DFT results

| formula | space group | functional | heat of formation [eV/atom] |
|---|---|---|---|
| H-LaBO₃ | - | HSE06 | -3.21 |
| Cu2CoGeSe4 | I-4 | r2SCAN | -0.33 |